Simulation summary

According to r2SCAN on r2SCAN+rVV10 geometries, an F atom (bonded to Hf; accepting an H bond from O) of intact adsorbed HfF4 on amorphous HfO2 surface with OH at an areal density of 6.7 nm⁻² (surface coverage 0.84 nm⁻²) (remark: one small patch, and a learned potential made the glass) has a Bader charge of F (ground state) of -0.72 e, a Bader charge of F (with the core hole, counting its charge) of 0.03 e and an adsorbate's gain of Bader electrons with the core hole (which overstates the charge transfer) of 0.26.
At the r2SCAN on r2SCAN+rVV10 geometries level, an F atom (in a molecule with no bond to the surface; bonded to C; one of 3 alike) of intact adsorbed CF3COOH on α-cristobalite SiO2(101) with 4.9 single silanols per nm² (coverage 0.61 per nm²) shows a Bader charge of F (ground state) of -0.65 e, a Bader charge of F (with the core hole, counting its charge) of 0.08 e and an adsorbate's gain of Bader electrons with the core hole (which overstates the charge transfer) of 0.05.
At the r2SCAN on r2SCAN+rVV10 geometries level, a surface F atom (bonded to Al; level with the surface's top heavy atom; one of 7 alike) of fluorinated α-Al2O3(0001), with 5.1 terminal F and 5.1 bridging F per nm² shows a Bader charge of F (ground state) of -0.83 e and a Bader charge of F (with the core hole, counting its charge) of 0.04 e.